First-principles data

At the r2SCAN+D3(BJ) level, SrPtBr6 (strontium platinum bromide) [R-3m] shows a theoretical direct gap Eg,dir of 1.227 eV. At the ωB97X level, Bi3SbS3 [P21/m] shows a theoretical direct gap Eg,dir of 4.760 eV.